DFT results

Calculations on the band of the bend of SiH bonded to three Si (2 modes per cell) beside the reacting site before the step H2O(g) → OH* + H* (at the two atoms of one dimer (bare Si and bare Ge)) on (2×1) Si(001) with H termination everywhere else (2.4 nm² cell) with PBEsol (remark: not checked against measurements; rough, from few k-points) yield an infrared intensity (per cell, summed over both in-plane directions) of 560 km/mol.

With optB88-vdW//rev-vdW-DF2, we obtain for the N2H4* → NH2NH* + H* step on Mo(110) with a PhCH3 precoverage of 1.1 nm⁻² (1.75 nm² cell) (remark: the same calculation in rev-vdW-DF2 missed its lab check on clean surfaces' barriers; the clean surface's cell may differ in width) an energy of the transition state less that on the clean surface, both relative to the gas of 0.12 eV.